Relaxed structures from a DFT study of interstitial H near the interface of nitrided SiO2 on the polar faces of 4H-SiC

They can include metastable forms and reference structures, such as a clean host or a free molecule. Learned potentials proposed many of the starting structures, and made any amorphous part.

A periodic cell (C166H7N26O124Si244, charge -1), relaxed in HSE06:
567
Lattice="10.6704 11.089 0 -11.524 11.089 0 -0.4669 -0.38 26.8402" pbc="T T T"
C -3.519 11.784 0.566
C 7.568 11.802 0.574
C 0.212 7.947 0.706
C 1.624 13.142 0.741
C -9.487 13.157 0.712
C 2.869 18.379 0.714
C -0.211 19.04 0.701
C -0.966 2.946 0.827
C -4.756 6.521 0.771
C 6.381 6.734 0.824
C 3.311 7.294 0.757
C -1.369 14.024 0.827
Si -5.635 15.943 0.789
C 1.222 5.072 0.898
N -2.712 8.789 0.917
N 8.403 8.827 0.93
N -5.681 9.574 0.895
N 5.412 9.598 0.924
N -0.537 10.97 0.931
N 10.559 10.985 0.928
N -6.5 12.485 0.941
N -7.363 15.387 0.932
C 0.797 16.152 0.897
N -1.842 5.828 1.035
N 2.465 10.249 0.978
N -8.633 10.26 0.966
N 4.59 12.478 0.964
N -4.361 14.679 0.965
N 6.675 14.706 1.007
N 3.774 15.379 1.008
N -2.27 16.931 1.039
Si -6.063 7.864 1.306
Si -1.04 9.29 1.325
Si -3.982 10.015 1.28
Si 7.114 10.024 1.296
Si -1.78 12.225 1.335
Si 9.313 12.232 1.337
Si 1.576 19.649 1.347
Si -1.46 20.395 1.327
Si 0.776 3.342 1.44
Si -3.043 7.081 1.424
Si 5.042 7.891 1.384
Si 2.008 8.549 1.369
Si -6.943 10.78 1.383
Si 4.149 10.77 1.408
Si -9.932 11.428 1.38
Si 1.165 11.41 1.395
Si -4.819 13.018 1.369
Si 6.264 13.001 1.384
Si -7.748 13.713 1.363
Si 3.344 13.683 1.397
Si 0.354 14.42 1.449
Si -2.315 4.143 1.462
Si 2.966 5.516 1.458
Si -0.15 6.253 1.495
Si -2.738 15.23 1.456
Si 5.422 15.874 1.467
Si 2.525 16.611 1.458
Si -0.584 17.346 1.495
Si -3.463 18.208 1.459
C -6.097 7.783 3.218
C -0.966 9.245 3.234
C -3.961 10.039 3.205
C 7.138 10.043 3.219
C -1.831 12.229 3.235
C 9.265 12.231 3.237
C -5.652 15.952 3.249
C 1.576 19.596 3.244
C -1.38 20.34 3.237
C 0.754 3.341 3.308
C -2.259 4.096 3.325
C 2.893 5.572 3.32
C -0.113 6.296 3.343
C -3.114 7.064 3.298
C 4.984 7.809 3.268
C 1.994 8.508 3.262
C -6.944 10.748 3.265
C 4.144 10.748 3.29
C -9.931 11.482 3.267
C 1.159 11.474 3.28
C -4.801 12.961 3.252
C 6.291 12.954 3.271
C -7.8 13.701 3.257
C 3.293 13.69 3.289
C 0.331 14.429 3.315
C -2.678 15.188 3.317
C 5.436 15.926 3.329
C 2.464 16.662 3.322
C -0.535 17.388 3.343
C -3.52 18.169 3.321
Si 0.311 1.615 3.897
Si 2.469 3.842 3.92
Si -0.539 4.568 3.937
Si -3.534 5.337 3.94
Si 4.626 6.049 3.889
Si 1.605 6.791 3.925
Si -1.402 7.545 3.922
Si -4.392 8.31 3.874
Si 6.705 8.307 3.89
Si -7.379 9.021 3.874
Si 3.709 9.019 3.906
Si 0.726 9.745 3.896
Si -2.254 10.496 3.861
Si 8.848 10.494 3.866
Si 5.855 11.238 3.905
Si -5.238 11.253 3.886
Si -8.22 11.985 3.895
Si 2.865 11.97 3.919
Si -0.121 12.702 3.902
Si 7.989 13.449 3.91
Si -3.111 13.458 3.896
Si 5.007 14.187 3.92
Si -6.073 14.254 3.851
Si 2.033 14.927 3.934
Si -0.973 15.659 3.936
Si -3.999 16.423 3.897
Si 4.163 17.163 3.924
Si 1.172 17.887 3.924
Si -1.823 18.639 3.932
Si 0.309 20.842 3.887
C 0.306 1.616 5.789
C 2.453 3.842 5.804
C -0.543 4.576 5.815
C -3.535 5.332 5.818
C 4.584 6.076 5.8
C 1.592 6.8 5.814
C -1.406 7.545 5.807
C -4.397 8.291 5.781
C 6.702 8.294 5.794
C -7.38 9.014 5.781
C 3.709 9.019 5.805
C 0.729 9.745 5.792
C -2.257 10.488 5.766
C 8.843 10.488 5.771
C -5.242 11.238 5.787
C 5.854 11.235 5.804
C -8.226 11.975 5.79
C 2.867 11.973 5.81
C -0.122 12.705 5.793
C -3.105 13.45 5.79
C 7.991 13.447 5.8
C -6.085 14.196 5.773
C 5.011 14.19 5.807
C 2.027 14.932 5.815
C -0.966 15.667 5.815
C -3.955 16.425 5.803
C 4.16 17.161 5.809
C 1.169 17.89 5.812
C -1.823 18.638 5.814
C 0.31 20.836 5.784
Si 0.746 3.343 6.411
Si -2.257 4.091 6.413
Si 2.889 5.573 6.413
Si -0.121 6.312 6.415
Si -3.114 7.059 6.425
Si -6.098 7.794 6.422
Si 4.997 7.787 6.422
Si 2.01 8.52 6.435
Si -0.977 9.266 6.418
Si -3.965 10.01 6.407
Si 7.135 10.005 6.418
Si -6.949 10.742 6.409
Si 4.144 10.738 6.429
Si -9.932 11.47 6.398
Si 1.157 11.467 6.408
Si -1.832 12.209 6.396
Si 9.271 12.206 6.401
Si -4.817 12.967 6.404
Si 6.286 12.956 6.428
Si -7.78 13.703 6.4
Si 3.306 13.698 6.423
Si 0.313 14.433 6.416
Si -2.69 15.187 6.402
Si -5.664 15.924 6.403
Si 5.431 15.921 6.43
Si 2.455 16.661 6.423
Si -0.548 17.401 6.417
Si -3.538 18.141 6.419
Si 1.589 19.612 6.426
Si -1.397 20.356 6.419
C -1.403 1.111 8.28
C 0.74 3.344 8.294
C -2.266 4.096 8.286
C -5.245 4.828 8.319
C 2.881 5.569 8.296
C -0.131 6.316 8.293
C -3.113 7.052 8.318
C -6.101 7.784 8.314
C 4.996 7.785 8.317
C -9.087 8.518 8.325
C 2.007 8.518 8.332
C -0.975 9.267 8.312
C -3.967 10.001 8.302
C 7.131 10.002 8.312
C -6.954 10.734 8.309
C 4.143 10.735 8.324
C -9.935 11.461 8.28
C 1.161 11.46 8.288
C -1.831 12.199 8.276
C -4.814 12.96 8.301
C 6.284 12.959 8.317
C -7.785 13.7 8.285
C 3.311 13.7 8.301
C 0.314 14.432 8.298
C -2.692 15.185 8.279
C -5.671 15.918 8.305
C 2.456 16.658 8.302
C -0.554 17.404 8.294
C -3.538 18.141 8.317
C -1.399 20.357 8.313
Si -1 2.844 8.866
Si -3.962 3.599 8.94
Si 1.169 5.103 8.887
Si -1.825 5.811 8.934
Si -4.822 6.554 8.946
Si -2.682 8.779 8.938
Si -5.674 9.502 8.941
Si 5.424 9.499 8.949
Si -8.663 10.243 8.95
Si -11.635 10.991 8.934
Si -0.541 10.99 8.935
Si -3.535 11.727 8.926
Si 7.564 11.724 8.938
Si -6.522 12.464 8.929
Si 4.575 12.462 8.945
Si -9.482 13.175 8.88
Si 1.612 13.173 8.889
Si -1.43 13.934 8.863
Si -4.39 14.69 8.926
Si -7.373 15.424 8.938
Si 0.741 16.191 8.891
Si -2.253 16.899 8.93
Si -5.248 17.639 8.939
Si -3.107 19.866 8.94
Si -7.805 7.286 8.957
Si 3.293 7.284 8.956
Si 0.294 8.027 8.954
Si 2.433 10.241 8.958
Si 3.721 15.423 8.952
Si -0.131 19.117 8.952
C -1.011 2.84 10.715
C 1.167 5.113 10.749
C -9.477 13.16 10.742
C 1.622 13.16 10.75
C -1.437 13.928 10.713
C -3.957 3.603 10.834
C -1.824 5.805 10.835
C -4.82 6.55 10.842
C -2.68 8.783 10.831
C -5.681 9.487 10.841
C 5.415 9.488 10.85
C -11.632 10.996 10.839
C -0.534 10.997 10.84
C -3.533 11.727 10.824
C 7.563 11.727 10.834
C -6.53 12.458 10.825
C 4.568 12.46 10.839
C -4.384 14.691 10.823
C -7.375 15.422 10.849
C 0.741 16.201 10.752
C -2.25 16.893 10.833
C -5.247 17.637 10.837
C -3.108 19.873 10.834
C -7.816 7.275 10.864
C 3.281 7.274 10.863
C 0.28 8.022 10.862
C -8.674 10.232 10.861
C 2.425 10.233 10.868
C 3.723 15.423 10.86
C -0.146 19.11 10.86
Si 0.734 3.339 11.136
Si 0.306 14.428 11.139
Si -1.387 1.149 11.434
Si -2.229 4.068 11.438
Si -3.105 7.053 11.432
Si -3.975 10.004 11.443
Si -6.956 10.728 11.448
Si -1.815 12.237 11.431
Si -4.823 12.966 11.427
Si 6.275 12.967 11.441
Si -7.818 13.694 11.447
Si -2.658 15.156 11.431
Si -3.533 18.14 11.43
Si -5.231 4.827 11.479
Si 2.846 5.544 11.483
Si -0.12 6.281 11.486
Si -6.111 7.756 11.491
Si 4.988 7.753 11.489
Si -9.113 8.499 11.483
Si 1.986 8.498 11.483
Si -0.978 9.286 11.472
Si 7.12 10.003 11.452
Si 4.141 10.73 11.46
Si -9.935 11.488 11.493
Si 1.164 11.489 11.501
Si 3.279 13.694 11.461
Si -5.658 15.914 11.468
Si 2.419 16.634 11.489
Si -0.548 17.369 11.485
Si -1.406 20.373 11.473
C 0.732 3.331 12.86
C 0.306 14.42 12.863
C -1.371 1.174 13.334
C -3.098 7.064 13.297
C -3.985 10.011 13.327
C 7.108 10.012 13.338
C -6.962 10.709 13.336
C 4.136 10.714 13.35
C -1.798 12.263 13.331
C -4.84 12.974 13.295
C 6.257 12.977 13.31
C -3.528 18.148 13.295
C -2.194 4.053 13.358
C -5.192 4.835 13.394
C 2.822 5.503 13.421
C -0.131 6.255 13.441
C -6.131 7.724 13.414
C 4.967 7.72 13.412
C -9.134 8.485 13.37
C 1.966 8.487 13.367
C -0.986 9.317 13.382
C -7.838 13.703 13.354
C 3.26 13.705 13.37
C -2.623 15.139 13.352
C -5.62 15.92 13.383
C 2.396 16.593 13.426
C -0.559 17.342 13.438
C -1.415 20.402 13.384
C -9.938 11.505 13.48
C 1.163 11.51 13.488
Si 0.358 1.843 13.883
Si -2.691 2.36 13.925
Si 2.211 3.737 13.872
Si -0.372 4.385 13.891
Si -3.433 5.338 13.92
Si -7.419 8.983 13.924
Si 3.683 8.983 13.921
Si -2.296 10.558 13.938
Si 8.801 10.556 13.939
Si -5.268 11.248 13.919
Si 5.826 11.253 13.94
Si -0.071 12.932 13.885
Si -3.121 13.447 13.918
Si 1.781 14.828 13.879
Si -0.804 15.473 13.889
Si -3.864 16.421 13.913
Si 4.55 5.957 14.047
Si -1.421 7.589 13.954
Si -4.399 8.269 13.961
Si 6.698 8.265 13.962
Si -8.195 11.977 13.973
Si 2.906 11.981 13.999
Si -6.104 14.214 13.971
Si 4.993 14.219 13.988
Si -1.851 18.671 13.952
Si -6.548 5.963 14.054
Si 1.565 6.735 14.074
Si -10.384 9.743 14.063
Si 0.718 9.747 14.06
Si 1.134 17.82 14.077
C 0.738 3.301 15.173
C 0.304 14.392 15.176
H -4.383 8.272 15.441
H 6.712 8.261 15.443
O -3.147 5.471 15.532
O -7.624 8.937 15.547
O 3.484 8.941 15.543
O -3.581 16.543 15.528
O -2.711 2.188 15.565
O -2.55 10.739 15.573
O 8.548 10.739 15.573
O -7.896 12.05 15.592
O 3.21 12.061 15.623
O -3.145 13.274 15.557
O 4.543 5.655 15.686
N -1.599 7.795 15.668
N -5.225 11.487 15.659
N 5.869 11.504 15.683
N -6.149 14.177 15.731
N 4.943 14.193 15.75
O 4.116 16.759 15.695
N -2.03 18.862 15.666
N 0.736 9.433 15.805
N 0.299 20.509 15.811
N 1.626 6.8 15.852
N 1.191 17.877 15.856
Si -3.613 11.839 16.18
Si 7.491 11.84 16.184
Si -6.475 12.533 16.244
H 0.724 3.272 16.261
Si -8.979 8.428 16.281
Si 2.127 8.441 16.275
Si 4.625 12.556 16.285
H 0.288 14.363 16.263
Si -2.117 6.339 16.427
Si -2.552 17.407 16.425
O -0.748 5.457 16.684
Si -0.618 8.793 16.693
Si -6.52 15.56 16.719
Si 4.582 15.581 16.732
O -1.182 16.531 16.69
Si -1.055 19.856 16.692
Si 0.6 6.266 17.162
Si 0.169 17.337 17.171
O -4.974 5.17 17.705
O 0.019 7.689 17.709
O -5.425 16.244 17.712
O -3.326 17.844 17.746
O -0.409 18.762 17.717
O -2.886 6.776 17.751
O -8.527 8.406 17.81
O 2.585 8.434 17.801
O -1.282 9.727 17.834
O -3.642 11.947 17.761
O 7.486 11.931 17.765
O -6.656 12.538 17.847
O -7.617 14.971 17.804
O 3.499 15.015 17.843
O -1.761 20.762 17.83
O 4.467 12.602 17.901
Si -4.226 6.338 18.527
Si -4.67 17.418 18.523
O 1.139 5.67 18.593
O 0.703 16.724 18.599
O -5.155 7.652 18.712
O 5.932 7.65 18.699
Si -7.562 13.603 18.684
O 0.227 0.639 18.836
Si 3.57 13.669 18.758
O -0.166 11.785 18.891
O -9.054 13.035 18.904
O 2.086 13.081 18.982
Si -1.087 10.491 19.241
Si -1.541 21.532 19.228
Si -8.666 8.826 19.347
Si 2.446 8.865 19.334
O -5.091 10.313 19.304
O 5.996 10.312 19.297
O 2.053 10.43 19.345
Si -3.93 11.45 19.262
Si 7.172 11.431 19.256
O -9.079 10.388 19.359
Si -9.844 11.805 19.55
Si 1.294 11.837 19.596
Si -5.593 8.823 19.744
Si 5.508 8.817 19.741
O -2.549 10.817 19.763
O 8.532 10.774 19.782
O -3.664 5.786 19.931
O -4.111 16.89 19.935
Si 0.647 6.404 19.998
O 1.382 7.87 20.047
O -7.185 8.762 19.977
O 3.917 8.767 19.984
Si 0.226 17.424 20.026
O -0.986 6.193 20.1
O -4.153 12.78 20.143
O 6.965 12.77 20.126
O -6.882 13.728 20.123
O -1.408 17.219 20.122
O 0.971 18.89 20.078
O 4.202 13.861 20.223
O -0.39 9.842 20.592
O -0.826 20.893 20.575
Si -2.3 5.459 20.737
O -2.177 3.827 20.804
Si -2.765 16.577 20.776
O -2.738 14.951 20.936
O 6.196 8.447 21.145
O -10.128 11.946 21.149
O -4.924 8.452 21.155
O 1.04 11.933 21.205
Si -3.183 2.656 21.318
O 1.164 5.739 21.372
Si -3.734 13.747 21.384
O 0.74 16.723 21.399
Si -6.524 13.485 21.669
Si 4.707 13.677 21.744
Si -10.89 10.672 21.833
Si 0.214 10.684 21.867
O -5.158 14.337 21.93
O 6.13 14.441 21.884
O -6.102 11.987 22.145
O -2.528 5.99 22.236
O 7.656 10.317 22.211
O -3.451 10.354 22.164
O 5.022 12.142 22.175
O -2.958 17.238 22.226
O -2.467 1.775 22.474
Si 6.602 9.147 22.526
Si -4.46 9.155 22.515
O -2.978 12.88 22.525
O -7.889 13.769 22.475
O -0.56 0.041 22.794
O -9.818 9.922 22.789
O 1.233 9.885 22.846
O -0.998 11.199 22.778
O 3.571 14.192 22.752
Si 1.227 5.722 22.98
Si -2.568 11.392 23.018
Si 8.55 11.377 23.023
Si 0.848 16.823 23.006
O 1.549 4.176 23.309
O 5.33 9.792 23.272
O -3.7 8.074 23.387
O -5.705 9.736 23.354
Si -3.36 6.518 23.494
O 2.35 6.743 23.527
O 7.231 8.052 23.483
O 1.398 15.407 23.525
Si -3.816 17.616 23.526
O 1.907 17.948 23.461
Si -6.214 11.243 23.584
Si 4.865 11.304 23.552
Si 2.928 3.451 23.697
O -4.715 5.658 23.691
O -5.052 16.608 23.694
O -0.121 6.137 23.758
O -0.53 17.173 23.764
O 3.303 11.268 23.863
O 3.981 4.608 23.973
O -7.762 11.214 23.962
Si 2.754 14.714 24.034
Si -9.072 10.32 24.182
Si 2.086 10.272 24.182
O -2.906 11.052 24.578
O 8.194 11.103 24.592
O -6.531 7.286 24.679
Si -6.34 16.485 24.655
Si -5.822 5.836 24.844
O -2.478 6.468 24.826
O 4.648 6.954 24.802
Si 3.076 7.368 24.822
Si -8.127 7.475 24.803
O 2.728 8.945 24.833
O -5.355 11.944 24.781
O 5.716 11.935 24.796
O 3.751 15.743 24.783
O -2.894 17.579 24.836
O -8.603 8.989 24.94
O -8.98 13.595 24.95
Si -0.975 6.036 25.128
O -10.034 11.185 25.137
O 2.233 13.576 25.056
Si -1.398 17.108 25.132
O -0.104 2.099 25.233
O 1.161 11.141 25.19
O -0.444 13.192 25.242
O -2.84 2.368 25.374
O -3.196 13.409 25.354
O -1.086 4.45 25.49
Si -3.9 11.931 25.532
Si 7.174 11.952 25.539
O -1.512 15.523 25.49
Si 1.389 1.623 25.678
Si 1.034 12.683 25.705
Si -1.373 2.9 25.851
Si -1.75 13.961 25.851
O -6.004 15.626 25.947
O -0.728 18.218 26.148
O -5.009 5.861 26.23
O 2.535 6.702 26.2
O -0.314 7.141 26.152
O 2.123 17.762 26.155
H 6.028 6.632 26.615
H 0.375 15.778 26.649
H 0.805 4.701 26.65
